First-principles data

When a surface Zn atom (bonded to 4 O; 1.3 Å below the adsorbate-free surface's top heavy atom) beside the adsorbed product of the step O-Sn(OMe)3* + H2O → O-Sn(OH)(OMe)2* + MeOH (earlier: Sn(OMe)4 monomer binds at O-H and loses OMe as MeOH) on hydroxyl-covered wurtzite-type ZnO(0001) bearing 5.6 bridge-bonded OH groups per square nanometer (coverage 0.92 per nm²) is calculated with r2SCAN+rVV10 (remark: the slab has an unscreened polarization field; the product may have lower forms), the distance from Zn to its nearest bonded O neighbour is 1.96 Å and the longest Zn–O bond is 2.13 Å.